Computed values

Q: What does optB88-vdW//rev-vdW-DF2 give for HCOOH* dissociation to COOH* and H* on the Ru(101̄5) surface at a Cp precoverage of 1.8 nm⁻² (1.69 nm² cell) (remark: the same calculation in rev-vdW-DF2 missed its lab check on clean surfaces' barriers; any barrier to entering the layer is left out; no saddle, as the path falls straight to the products)?
A: The energy of the proposed path's top relative to the gas-phase reactant is -1.15 eV.

Task: estimate the ωB97M-V/SMD//B3LYP-D4 with no outer waters result for [Sn(C₂H₃O₂)(OH)(H₂O)] dissolved in water (distorted trigonal pyramidal, singlet, ligand bound by 1 carboxyl O; ligand, in any protonation state: acetate).
Answer: intrinsic atomic orbital charge on Sn 1.15 e, intrinsic atomic orbital charge on the acetate ligand -0.61 e, intrinsic atomic orbital charge on the hydroxide ligand -0.61 e, intrinsic atomic orbital charge on the water ligand 0.07 e and intrinsic atomic orbital charge on the most positive H 0.426 e

Task: estimate the r²SCAN+rVV10//rev-vdW-DF2 result for the reaction SiH₃N(CH₃)₂* → SiH₂N(CH₃)₂* + H* on Ni/Si-terminated NiSi(111) with 1.9 dmap (1-dimethylamino-2-propoxide) per nm² preadsorbed (1.54 nm² cell, dmap: 1-dimethylamino-2-propoxide) (remark: the same calculation in rev-vdW-DF2 missed its lab check on clean surfaces' barriers; the layer has a lower arrangement that the search missed; any barrier to entering the layer is left out).
Answer: energy of the transition state relative to the gas-phase reactant -1.11 eV

Q: What does G0W0@ωB97X-D3(BJ)//ωB97X-D3(BJ) give for gaseous SiCpF2 (name: (cyclopentadienyl)difluorosilicon) (remark: not checked against measurements)?
A: The binding energy of occupied level 19 (counted from the highest, with levels of like energy grouped) is 19.1 eV, the binding energy of occupied level 20 (counted from the highest, with levels of like energy grouped) is 19.3 eV, the binding energy of occupied level 21 (counted from the highest, with levels of like energy grouped) is 22.9 eV, the binding energy of occupied level 22 (counted from the highest, with levels of like energy grouped) is 27.0 eV and the binding energy of occupied level 23 (counted from the highest, with levels of like energy grouped) is 37.2 eV.

Task: estimate the HSE06 ΔSCF on r²SCAN+rVV10 geometries result for a surface Al atom (bonded to 3 N, and to Cl of the adsorbate; 1.8 Å below the adsorbate-free surface's top heavy atom) beside intact adsorbed AlMe2Cl on AlN(0001) with 0.75 F per top-layer Al atom (coverage 1.00 per nm²) (remark: its lab check passed, but had no case like this; the slab has an unscreened polarization field; the slab's own field lowers the top's lines by roughly 0.55 eV against the substrate's; at best metastable, as a reacted form is lower; a bond of the surface opens).
Answer: core-level Al 2p3/2 binding-energy shift (relative to the substrate's own line) 0.34 eV

Q: What does BEEF-vdW on rescaled rev-vdW-DF2 geometries give for one W atom replacing an Si atom in the topmost plane of the C54-TiSi₂(131) surface terminated by both Si and Ti (axes a < b < c) (remark: the same calculation in rev-vdW-DF2 missed its lab check on pure metals)?
A: The substitution energy (W taken from solid W, Si returned to solid Si) is 2.26 eV and the segregation energy (from the like site 4.6 Å deep, negative if this site is favored) is 0.24 eV.

Task: estimate the PBEsol on r²SCAN+rVV10 geometries result for an M-phase (P21/c) Hf₀.₅Zr₀.₅O₂ (1̄11) film with 6 layers of metal ions and vacuum on both sides (Hf and Zr in alternate planes, 2×1 cell, bare, doped with 1 Si for Hf per 88 Å² cell, dopants in the outermost cation layer) (remark: not checked against measurements).
Answer: solution energy (taking up α-cristobalite and giving off monoclinic HfO2) 0.857 eV per Si and change on doping in the vacuum-level step (face near the dopants minus far face) 0.41 eV

Q: What does RPBE give for a Si dangling bond with two Ge back bonds and one O back bond near the interface between a HfO₂/SiO₂ stack and Si₀.₇₅Ge₀.₂₅(001) strained to the Si lattice constant (0.4 Å into the Si0.75Ge0.25 from interface 4, the lower (001) face of Si0.75Ge0.25 against SiO2, total charge 0, reaction: Si-H + H2S → Si-SH + H2) (remark: one path at one site in one model; the products have a lower arrangement; not checked against measurements)?
A: The energy of the final state relative to the neutral passivated site alone and H2S in the gas is 0.77 eV.

Task: estimate the HISS + one-dimensional multiphonon theory with HSE06 coupling result for a nickel substitutional on yttrium (Ni_Y) in C-type Y₂O₃ (on the Y site with 6 O neighbours at a mean 2.28 Å, net spin 2 μB at charge -1 and 1 μB at charge -2, in a metastable form at charge -1) (remark: one vibration describes it poorly; such values missed their lab check badly, and real capture can be far faster).
Answer: direct multiphonon capture cross-section at 300 K (electron capture at charge -1) 1.9e-17 cm²

Q: What does harmonic transition-state theory on r²SCAN+rVV10//rev-vdW-DF2 give for H loss from SiH₂I₂* to give SiHI₂* and H* on the Si-terminated (112) facet of tetragonal-phase MoSi₂ already carrying 6.5 Br adatoms per nm² (1.24 nm² cell) (remark: the same calculation in rev-vdW-DF2 missed its lab check on clean surfaces' barriers; the surface itself rearranges; the layer has a lower arrangement that the search missed; the layer rearranges into a higher form than its reference, and a lower one may exist)?
A: The log10 of the forward rate constant in s⁻¹ (200 °C) is -2.5, the log10 of the forward rate constant in s⁻¹ (300 °C) is 0.2 and the log10 of the forward rate constant in s⁻¹ (400 °C) is 2.1.

Q: What does harmonic transition-state theory on r²SCAN+rVV10//rev-vdW-DF2 give for the reaction SiH2I2* → SiH2I* + I* on Ni-terminated δ-Ni2Si(100) (axes b < a < c) precovered with 13.4 Si per nm² (1.05 nm² cell) (remark: the same calculation in rev-vdW-DF2 missed its lab check on clean surfaces' barriers; the surface itself rearranges; the saddle is mainly another motion than the bond's breaking)?
A: The log10 of the forward rate constant in s⁻¹ (200 °C) is 9.9, the log10 of the forward rate constant in s⁻¹ (300 °C) is 10.3, the log10 of the forward rate constant in s⁻¹ (400 °C) is 10.6, the log10 of the backward rate constant in s⁻¹ (300 °C, per site at unit coverages) is -7.8 and the log10 of the reaction probability per collision from the gas (300 °C) is -1.3.

Q: What does r²SCAN molecular dynamics give for one impact of a neutral 50 eV Ar atom on Si0.5Ge0.5(100)-(2×1), with one Cl on each dimer atom (incident along the normal, aimed at a point 0.1 Å from the highest Si atom, on a line that passes 0.64 Å from Cl 1.9 Å above the top and 0.10 Å from Si at the top, slab at 0 K, depths below the host's highest atom, negative above it) (remark: one trajectory, not a mean)?
A: The gain in potential energy (at 34.1 fs) is 4.40 eV, the gain in potential energy (at 58.4 fs) is 15.44 eV, the gain in potential energy (at 92.4 fs) is 22.45 eV, the gain in potential energy (at 174.7 fs) is 26.97 eV, the gain in potential energy (at 221.2 fs) is 26.03 eV and the gain in potential energy (at 263.2 fs) is 25.48 eV.

Task: estimate the B3LYP-D4/C-PCM result for Ge-Ge scission by OH⁻(aq) (Ge model cluster: Ge(GeH₃)(OH)₂-GeH₃) (no further explicit waters, etchant at 1 mol/L, associative path) (remark: this method missed its lab check; with so few waters the barrier may be far off; ωB97M-V's barriers for Ge and SiGe are far above those from measured etch rates).
Answer: Gibbs energy rise at 25 °C (between the two points that set ωB97M-V's barrier) 61.4 kJ/mol

Q: What does LAK on r²SCAN geometries give for an In atom (bonded to 6 O; 3.06 Å from the defect) at interstitial H (charge -1; as a hydroxyl; nearest metals Zn at 2.5 Å, In at 2.8 Å, In at 3.0 Å, In at 3.1 Å and Zn at 3.2 Å) in a-In–Ga–Zn–O with cation ratio In:Ga:Zn = 2:1:2 (remark: such values missed their lab check, which had only other elements; a learned potential made the glass; metals trap two of the electrons, and in HSE06 such forms are almost never as stable as charge +1)?
A: The quadrupole coupling C_Q of ¹¹⁵In is 194 MHz.

Task: estimate the DFT (r2SCAN) result for N on O's site with added H near the interface of amorphous Al2O3 on β-Ga2O3(-201) (1.1 Å into the β-Ga2O3 from interface 1) (remark: one site in one model; not checked against measurements).
Answer: binding energy (positive if bound) relative to interstitial H 4.3 Å into the β-Ga2O3 (Fermi level at mid-gap of β-Ga2O3) 1.20 eV and binding energy (positive if bound) relative to interstitial H 4.3 Å into the β-Ga2O3 (Fermi level at the CBM of β-Ga2O3) 1.86 eV

Q: What does harmonic transition-state theory on optB88-vdW//rev-vdW-DF2 give for cyclo[C(CHCHO)CHCHCHCH]_ads → cyclo[C(CHCH)CHCHCHCH]_ads + O_ads at the rhodium (100) surface (remark: the same calculation in rev-vdW-DF2 missed its lab check on barriers)?
A: The log10 of the forward rate constant in s⁻¹ (200 °C) is -0.4, the log10 of the forward rate constant in s⁻¹ (300 °C) is 1.9, the log10 of the forward rate constant in s⁻¹ (400 °C) is 3.5, the log10 of the backward rate constant in s⁻¹ (300 °C, per site at unit coverages) is 1.3 and the log10 of the reaction probability per collision from the gas (300 °C) is 0.0.

Q: What does r²SCAN-D4//ωB97X-D3(BJ) give for the gas-phase dissociation MgCp(iPr) → Mg(iPr) + Cp (remark: not checked against measurements)?
A: The bond dissociation energy at 0 K is 3.41 eV.

Task: estimate the ωB97X-D3(BJ) result for the insertion reaction WF₆ + SiHCl → W(SiHClF)F₅ in the gas phase.
Answer: reaction entropy at 298 K and 1 bar -142.0 J/(mol K) and zero-point contribution to the reaction enthalpy 11.2 kJ/mol

Q: What does ωB97M-V//ωB97X-D3(BJ) give for the gas-phase dissociation PtHMe(cod)⁻ → PtMe(cod)⁻ (rearranged) + H (cod: 1,5-cyclooctadiene) (remark: not checked against measurements; the ion is at best metastable; a dipole-bound anion wouldn't show in this basis)?
A: The dissociation energy at 0 K is 2.19 eV.

Q: What does DFT (r2SCAN) give for an In atom (bonded to 5 O and 1 H; to 6 O without the defect; 2.13 Å from the defect) at an O vacancy with one H 3.4 Å away (charge -1; as H on metal; the missing O was bonded to 3 In and 1 Zn; the metals nearest to the vacant site are In at 1.7 Å, In at 2.0 Å, In at 2.4 Å, In at 2.5 Å and Zn at 3.7 Å) in a-In-Zn-O (cation ratio In:Zn = 5:1) (remark: such values missed their lab check, which had only other elements; a learned potential made the glass; the structure isn't a minimum in HSE06; it may ionize in a larger cell; metals trap two of the electrons, and in HSE06 such forms are almost never as stable as charge +1)?
A: The quadrupole coupling C_Q of ¹¹⁵In is 252 MHz and the field-gradient asymmetry η is 0.52.

Q: What does rev-vdW-DF2 give for EtCp adsorbed on Al-terminated Ni2Al3(10-11)?
A: The net Bader charge on the adsorbate is -1.93 e, the work function change on adsorption (one adsorbate per 1.21 nm²) is -0.18 eV and the highest harmonic wavenumber of the adsorbate is 3083 cm-1.

Q: What does HSE06 on r²SCAN geometries give for an O atom (bonded to 2 In and 2 Zn; 3.97 Å from the defect) at interstitial H (charge -1; as H on metal; nearest metals Zn at 2.0 Å, In at 2.0 Å, Zn at 2.0 Å, Zn at 2.3 Å and Zn at 3.1 Å) in a-In-Zn-O (cation ratio In:Zn = 2:1) (remark: such values missed their lab check; a learned potential made the glass; it may ionize in a larger cell; usually not the lowest form at this charge)?
A: The quadrupole coupling C_Q of ¹⁷O is 2.81 MHz.

Q: What does r²SCAN+rVV10//rev-vdW-DF2 give for the H₂ adsorbate on a tetragonal WSi₂(112) slab with Si termination and a pre-existing Si adlayer of 12.1 atoms/nm² (1.24 nm² cell) (remark: the same calculation in rev-vdW-DF2 missed its lab check on clean surfaces)?
A: The adsorption energy (negative if bound) is -0.07 eV and the change in adsorption energy from the clean surface (positive if weaker) is -0.01 eV.

Task: estimate the DFT (r2SCAN) result for a nitrogen substitutional on oxygen (N_O) in monoclinic ZrO₂ (on the O site with 3 Zr neighbours at a mean 2.09 Å, net spin 0 μB at charge +1 and 1 μB at charge 0) (remark: one charge is never the lowest (negative U); a lower electronic state was found; such values missed their lab check).
Answer: relaxation energy (charge +1, from the geometry of charge 0) 1.72 eV

Task: estimate the LAK on r²SCAN geometries result for an O atom (bonded to 1 In and 3 Zn; to 1 In and 2 Zn without the defect; 2.52 Å from the defect) at an O vacancy (charge +2; the missing O was bonded to 1 In and 3 Zn; nearest metals Zn at 2.2 Å, Zn at 2.2 Å, Zn at 2.3 Å, In at 2.4 Å and Zn at 3.0 Å) in amorphous In-Ga-Zn oxide (In:Ga:Zn = 1:3:6) (remark: such values missed their lab check; a learned potential made the glass; includes a lasting rearrangement of the glass).
Answer: quadrupole coupling C_Q of ¹⁷O 4.54 MHz

Task: estimate the r²SCAN+rVV10 result for a 3-atom Pd cluster on θ-TaN(0001) terminated by one monolayer of NH in the next N positions (lowest form found, unreacted with the surface) (remark: this method missed its lab check; the program warned about an electronic state; the slab's magnetism may be an artefact; an idealized termination).
Answer: binding energy per atom against isolated adatoms (positive if bound) 0.69 eV and binding energy per atom against free atoms (positive if bound) 2.06 eV

Q: What does rev-vdW-DF2//r²SCAN+rVV10 give for the etch step (*N)3Si(OH) + H2O(g) → (*N)2Si(OH)2 + *NH (H2O breaking the Si-N back bond, with a neighbouring group of the surface as the proton's relay) on (101̄0) surface of β-Si₃N₄ terminated by NH₂ (4.5 nm⁻²) and NH (4.5 nm⁻²) (1.32 nm² cell) (remark: r2SCAN+rVV10 missed its lab check on barriers)?
A: The activation barrier (from the adsorbed state) is 2.59 eV, the transition-state energy (relative to the separated reactants) is 2.00 eV and the reverse barrier is 2.23 eV.

Q: What does HSE06 on r²SCAN+rVV10 geometries give for HfO₂ (polar orthorhombic Pca2₁) doped with La on 6.25% of the cation sublattice and charge-balanced by vacancies on 1.56% of O sites ((111) film at 0% biaxial strain, one quasi-random Hf30La2O63 cell, uniform polarization reversal with the polar and spacer layers swapping roles) (remark: another path to the same state is lower)?
A: The theoretical band gap (at the transition state) is 5.21 eV.

Q: What does HSE06 on r²SCAN geometries give for an O atom (bonded to 2 In and 1 Ga at 1.84 to 2.17 Å) (the higher in coupling of 2 such) in a-In–Ga–Zn–O with cation ratio In:Ga:Zn = 4:1:1 (defect-free, quenched sample 6) (remark: such values missed their lab check; a learned potential made the glass)?
A: The quadrupole coupling C_Q of ¹⁷O is 6.16 MHz.

Task: estimate the DFT (r2SCAN) result for V on Pd's site in amorphous Pd80Si20 (mean over sites) (remark: not checked against measurements; a learned potential made the glass).
Answer: substitution energy (against bulk V and bulk Pd) 0.26 eV

Q: What does transition-state theory on RPBE with PBEsol's prefactor give for a single copper adatom at an A-type step, with its square microfacet, on Ti(0001) (remark: the same calculation in r2SCAN+rVV10 missed its lab check on barriers; only a scale, as the barrier is under 3 kT)?
A: The rate per path of hopping on the terrace (25 °C) is 4.6e+11 s⁻¹, the rate per path of hopping on the terrace (100 °C) is 6.2e+11 s⁻¹, the rate per path of hopping on the terrace (250 °C) is 8.9e+11 s⁻¹ and the rate per path of hopping on the terrace (400 °C) is 1.1e+12 s⁻¹.

Q: What does r²SCAN+rVV10 give for V_O near the a-Al₂O₃/1L-MoS₂ interface (2.6 Å into the amorphous Al2O3 from interface 2, total charge +1, reaction: H in the O vacancy → the vacancy + H on a nearby anion) (remark: one path at one site in one model; not checked against measurements)?
A: The forward barrier is 2.01 eV, the reverse barrier is 0.58 eV and the reaction energy (final less initial state) is 1.43 eV.